At the DFT (r2SCAN) level, YMgNi4 (space group F-43m) shows a volume per atom of 13.9 Å^3/atom.